First-principles data

D022 NbAl3 in I4/mmm
functional: PBEsol
a-axis length: 3.823 angstrom
c-axis lattice parameter: 8.569 angstrom
mass per unit volume: 4.609 g/cm³
average nearest-neighbor distance: 2.703 angstrom
shortest Al–X distance (X in the first shell): 2.703 angstrom
distance from aluminum to the furthest atom in its first coordination sphere: 2.871 angstrom
lab value: a = 3.841, c = 8.641 Å; NbAl3 (DO22, I4/mmm): density = 4.5 g/cm³ (approximate)

γ-InSe in R3m, +0.8% uniaxial strain along [11-20]
functional: HSE06+D3(BJ)-ATM
computed electronic band gap: 0.9 eV
lab value: unstrained InSe (γ, R3m): band gap = 1.26 eV (single crystal, 300 K, direct)

GeSb2Se2Te2, atomically thin sheet, both in-plane lattice constants changed by +2.4%
functional: PBE
remark: doubtful
valence band maximum below the vacuum level: 4.5 eV

WSeTe in P-6m2, no. 187, under biaxial strain of +0.75% in the (0001) plane
functional: PBE+D3(BJ)
minimum optical phonon frequency ω_min at the Γ point (imaginary modes negative): 26.96 1/cm